Within r2SCAN meta-GGA, Cs2KYH6 [R-3m, #166] is found to have a density ρ of 2.81 g cm⁻³, an energy above the lowest-energy combination of other phases of 85 meV per atom and an energy of cohesion of 2.40 eV/atom.
K3Sr5Ge4Ta4O24 [P-43m] was studied in r2SCAN meta-GGA, where its density ρ equals 6.85 g cm⁻³, its energy above the lowest-energy combination of other phases equals 82 meV per atom, its energy of cohesion equals 5.87 eV/atom and its Fermi-level density of states equals 0.22 per eV per atom.
HoZnPO [R-3m, #166] was studied in r2SCAN meta-GGA, where its density ρ equals 7.13 g cm⁻³ and its energy above the lowest-energy combination of other phases equals -36 meV per atom.
Na3Al2H9 [P6_3/m, #176] was studied in r2SCAN+rVV10, where its density ρ equals 1.06 g cm⁻³ and its energy of cohesion equals 2.47 eV/atom.
KScTe2 [P63/mmc] was studied in r2SCAN meta-GGA, where its density ρ equals 4.30 g cm⁻³, its energy above the lowest-energy combination of other phases equals 6 meV per atom and its energy of cohesion equals 3.83 eV/atom.
Within r2SCAN+rVV10, LaAlN2 [P3_121, #152] is found to have a density ρ of 5.54 g cm⁻³, an energy above the lowest-energy combination of other phases of 6 meV per atom and an energy of cohesion of 6.04 eV/atom.
barium orthogermanate [Pnma, #62] was studied in r2SCAN meta-GGA, where its density ρ equals 5.76 g cm⁻³, its energy above the lowest-energy combination of other phases equals -62 meV per atom and its energy of cohesion equals 5.48 eV/atom. As measured, it has a density of 5.71 g/cm³ (orthorhombic).
Cu2BeSnSe4 [I-4] was studied in r2SCAN+rVV10, where its density ρ equals 5.57 g cm⁻³, its energy above the lowest-energy combination of other phases equals 19 meV per atom and its energy of cohesion equals 3.78 eV/atom.
Cu2MgSiTe4 [Pc] was studied in r2SCAN+rVV10, where its density ρ equals 5.22 g cm⁻³, its energy above the lowest-energy combination of other phases equals 37 meV per atom and its energy of cohesion equals 3.42 eV/atom.
Ca5Ir2ICl [R3m, #160] was studied in r2SCAN meta-GGA, where its density ρ equals 4.77 g cm⁻³, its energy above the lowest-energy combination of other phases equals 229 meV per atom, its energy of cohesion equals 3.81 eV/atom and its Fermi-level density of states equals 0.23 per eV per atom.
CuGe10SbTe12 [P-3m1] was studied in r2SCAN+D4, where its density ρ equals 6.24 g cm⁻³ and its energy above the lowest-energy combination of other phases equals 65 meV per atom.
Within r2SCAN meta-GGA, Ta36N36H [Pm] (no spin) is found to have a density ρ of 14.56 g cm⁻³, an energy of cohesion of 7.61 eV/atom and a Fermi-level density of states of 0.128 per eV per atom.
ZnPtV2O8 [C2/m, #12] was studied in r2SCAN+U, where its density ρ equals 5.55 g cm⁻³ and its energy above the lowest-energy combination of other phases equals 8 meV per atom.
Within r2SCAN meta-GGA, LaYCu6Ga4Rh4O24 [P23, #195] is found to have a density ρ of 7.01 g cm⁻³, an energy above the lowest-energy combination of other phases of 23 meV per atom and an energy of cohesion of 4.84 eV/atom.
Within r2SCAN+rVV10, InGaTe2 [R3m, #160] is found to have a density ρ of 5.53 g cm⁻³, an energy above the lowest-energy combination of other phases of 24 meV per atom and an energy of cohesion of 3.07 eV/atom.
Within r2SCAN+rVV10, BeCrV5B7As2O32 [P2, #3] is found to have a density ρ of 2.90 g cm⁻³, an energy above the lowest-energy combination of other phases of 39 meV per atom and an energy of cohesion of 5.87 eV/atom.
barium manganese fluoride [Cmc2_1, #36] was studied in r2SCAN+U, where its density ρ equals 4.66 g cm⁻³ and its energy above the lowest-energy combination of other phases equals -5 meV per atom. As measured, it has a density of 4.634 g/cm³ (orthorhombic, single crystal, 298 K, X-ray lattice constants).
Within r2SCAN+U+rVV10, nickel nitrate [Pa-3, #205] is found to have a density ρ of 3.05 g cm⁻³ and an energy above the lowest-energy combination of other phases of -130 meV per atom.
Ru14B9 [P6_3/mmc, #194] was studied in r2SCAN meta-GGA, where its density ρ equals 10.05 g cm⁻³, its energy above the lowest-energy combination of other phases equals 39 meV per atom, its energy of cohesion equals 6.49 eV/atom and its Fermi-level density of states equals 0.42 per eV per atom.
Ba3TeS2 [P-3m1, #164] was studied in r2SCAN+rVV10, where its density ρ equals 4.66 g cm⁻³, its energy above the lowest-energy combination of other phases equals 27 meV per atom and its energy of cohesion equals 4.87 eV/atom.
Sr2MnTiO6 [Fm-3m, #225] was studied in r2SCAN+rVV10, where its density ρ equals 5.50 g cm⁻³, its energy above the lowest-energy combination of other phases equals -5 meV per atom and its energy of cohesion equals 6.06 eV/atom.
Within r2SCAN+rVV10, Bi5As11O23 [P1] is found to have a density ρ of 6.14 g cm⁻³, an energy above the lowest-energy combination of other phases of 35 meV per atom and an energy of cohesion of 4.17 eV/atom.
Within r2SCAN meta-GGA, NiIrGe2 [P2_1/m, #11] is found to have a density ρ of 11.23 g cm⁻³, an energy above the lowest-energy combination of other phases of 15 meV per atom, an energy of cohesion of 5.21 eV/atom and a Fermi-level density of states of 0.21 per eV per atom.
Within r2SCAN+rVV10, Cs4ZnSe4 [P2_12_12, #18] is found to have a density ρ of 4.06 g cm⁻³ and an energy of cohesion of 2.80 eV/atom.
Within r2SCAN+rVV10, BaLa7SbAs5S2 [Pmma, #51] is found to have a density ρ of 5.80 g cm⁻³, an energy above the lowest-energy combination of other phases of 39 meV per atom, an energy of cohesion of 5.44 eV/atom and a Fermi-level density of states of 0.19 per eV per atom.
Within r2SCAN meta-GGA, Zr2SiAs3 [P-4m2, #115] is found to have a density ρ of 6.49 g cm⁻³, an energy above the lowest-energy combination of other phases of 33 meV per atom, an energy of cohesion of 5.01 eV/atom and a Fermi-level density of states of 0.26 per eV per atom.
Hg2Mo3I5Br3 [P-1, #2] was studied in r2SCAN+rVV10, where its density ρ equals 6.31 g cm⁻³, its energy above the lowest-energy combination of other phases equals 57 meV per atom and its energy of cohesion equals 2.86 eV/atom.
Rh2NbIn [I4/mmm, #139] was studied in revTPSS, where its density ρ equals 10.89 g cm⁻³ and its Fermi-level density of states equals 0.51 per eV per atom.
CoAl3 [P6_3/mmc, #194] was studied in r2SCAN meta-GGA, where its density ρ equals 4.22 g cm⁻³, its energy above the lowest-energy combination of other phases equals -1 meV per atom, its energy of cohesion equals 4.24 eV/atom and its Fermi-level density of states equals 0.17 per eV per atom.
Lu2YC [P-3m1, #164] was studied in r2SCAN+D4, where its density ρ equals 7.97 g cm⁻³, its energy above the lowest-energy combination of other phases equals 18 meV per atom and its Fermi-level density of states equals 0.57 per eV per atom.
Within r2SCAN meta-GGA, Mg4Ta6Mo6InGeC9 [C2/m, #12] is found to have a density ρ of 9.17 g cm⁻³, an energy of cohesion of 6.42 eV/atom and a Fermi-level density of states of 0.30 per eV per atom.
Within DFT (PBEsol), Nb2N3 [P-4m2, #115] is found to have a density ρ of 7.49 g cm⁻³, an energy above the lowest-energy combination of other phases of 32 meV per atom and a Fermi-level density of states of 0.23 per eV per atom.